## Rb3CrTe4 [I-43m]
DFT-PBEsol results
formation energy per atom: -0.51 eV atom⁻¹

## Rb4KNaLi2Te4 [I-42m]
optB86b-vdW results
remark: doubtful: it includes the strain energy of another functional's geometry
formation energy per atom: -1.03 eV atom⁻¹

## Au4CuIn5 [P3m1]
PET-OMat-S (machine-learned potential) results
formation energy per atom: -0.10 eV atom⁻¹

## LiAgB2S4 [I-4]
TM results
remark: doubtful: it includes the strain energy of another functional's geometry
formation energy per atom: -0.56 eV atom⁻¹

## Ba2ScS4 [I4/mmm]
DFT-PBEsol results
formation energy per atom: -1.87 eV atom⁻¹

## LaPtAuIn2 [P4/nmm]
PET-OMat-S (machine-learned potential) results
formation energy per atom: -0.68 eV atom⁻¹

## Ti3Fe3CN5 [P3m1]
DFT-PBEsol results
formation energy per atom: -0.83 eV atom⁻¹

## TaCrAl6 [P4/mmm]
PET-OMat-S (machine-learned potential) results
formation energy per atom: -0.23 eV atom⁻¹

## Cs2Rb2Cu2PAs [Pm]
DFT-r2SCAN results
formation energy per atom: -0.41 eV atom⁻¹

## Ti2PtPdGa2 [P-6m2]
RPA@r²SCAN results
formation energy per atom: -0.79 eV atom⁻¹

## ZrIrPb [P-62m]
PET-MAD-S 1.6 (machine-learned potential) results
formation energy per atom: -0.47 eV atom⁻¹

## YCuSi [P4/nmm]
BEEF-vdW results
formation energy per atom: -0.63 eV atom⁻¹

## SrMoS3 [Pm-3m]
AM05 results
formation energy per atom: -0.93 eV atom⁻¹

## Cd2SnHg3Te6 [Cm]
SG4 results
remark: doubtful: it includes the strain energy of another functional's geometry
formation energy per atom: -0.17 eV atom⁻¹

## Zr2PtS6 [P-3m1]
DFT (LDA) results
remark: doubtful: it includes the strain energy of another functional's geometry
formation energy per atom: -1.30 eV atom⁻¹

## W2Mo4AlGa [P1]
DFT-PBEsol results
formation energy per atom: -0.16 eV atom⁻¹